First-principles data

Ga2HgHf [P4/mmm] was studied in HSE06, where its energy of formation equals -0.3 eV per atom.

Within HSE06, pyrochlore Pb2Ta2O7 [Fd-3m] is found to have an energy of formation of -2.3 eV per atom.

Hg2ZnMgSeTe3 [Aem2] was studied in PET-OMat-S (machine-learned potential), where its energy of formation equals -0.5 eV per atom.

GaCuS2 [Ima2] was studied in PBEsol, where its energy of formation equals -0.6 eV per atom.

Sn2HfSe3S3 [R3] was studied in RPA@r2SCAN, where its energy of formation equals -0.8 eV per atom.

Within LDA, Ir2V3Zr3 [Pmm2] (remark: doubtful: it includes the strain energy of another functional's geometry) is found to have an energy of formation of -0.3 eV per atom.

Zr2MgCaO6 [Pmn2_1] was studied in MACE-MPA-0 (machine-learned potential), where its energy of formation equals -3.2 eV per atom.

Within vdW-DF2, TaFeLaBaO6 [I-4] (remark: doubtful: it includes the strain energy of another functional's geometry) is found to have an energy of formation of -3.1 eV per atom.